Calculated properties

* trigonal WSnTe<sub>4</sub> in #156: rVV10 lattice constant a 3.891 Å, lattice constant c 13.90 Å, density 7.409 g/cm³, mean distance to the nearest neighbour 2.914 Å
* orthorhombic Co<sub>5</sub>Pd<sub>3</sub>Si<sub>2</sub>Ge<sub>2</sub> in #25, at 1.5 GPa: DFT (PBE) lattice constant a 3.963 Å, lattice constant b 5.242 Å, lattice constant c 7.240 Å, density 9.004 g/cm³, mean distance to the nearest neighbour 2.369 Å, shortest distance from Co to its first shell of neighbours 2.211 Å
* monoclinic ordered Ta<sub>0.5</sub>Nb<sub>2.5</sub>Mo<sub>3</sub>Al<sub>2</sub> in #5: DFT (r2SCAN) lattice constant a 7.146 Å, lattice constant b 7.163 Å, lattice constant c 10.15 Å, density 8.500 g/cm³, mean distance to the nearest neighbour 2.597 Å, β of the conventional cell 90.30 °
* monoclinic CrPtO<sub>2</sub> in #12, +2% biaxial strain in the (010) plane: DFT (PBEsol) lattice constant a 4.930 Å, lattice constant b 2.853 Å, lattice constant c 6.430 Å, density 10.56 g/cm³, mean distance to the nearest neighbour 1.981 Å, shortest distance from O to its first shell of neighbours 1.963 Å
* trigonal ordered Ge<sub>0.25</sub>Si<sub>0.75</sub>O<sub>2</sub> in #150: DFT (PBEsol) lattice constant a 5.067 Å, lattice constant c 17.62 Å, density 2.415 g/cm³, mean distance to the nearest neighbour 1.636 Å, shortest distance from O to its first shell of neighbours 1.619 Å
* trigonal TiO<sub>2</sub> (titanium dioxide) in #154: DFT (PBEsol) lattice constant a 5.713 Å, lattice constant c 6.275 Å, density 2.243 g/cm³, mean distance to the nearest neighbour 1.808 Å; vs experiment: TiO2 (phase not stated): density = 4.1 g/cm³
* monoclinic Ir<sub>3</sub>Ni<sub>3</sub>Cd<sub>8</sub> in #12, +1.6% biaxial strain in the (010) plane: DFT (PBE) lattice constant a 9.612 Å, lattice constant b 4.264 Å, lattice constant c 13.00 Å, density 10.86 g/cm³, mean distance to the nearest neighbour 2.678 Å, shortest distance from Ni to its first shell of neighbours 2.528 Å
* tetragonal ordered Zr<sub>0.5</sub>Ti<sub>0.5</sub>Se<sub>2</sub> in #115: DFT (PBEsol) lattice constant a 4.498 Å, lattice constant c 6.506 Å, density 5.741 g/cm³, mean distance to the nearest neighbour 2.613 Å, shortest distance from Se to its first shell of neighbours 2.582 Å, longest distance from Se to its first shell of neighbours 3.376 Å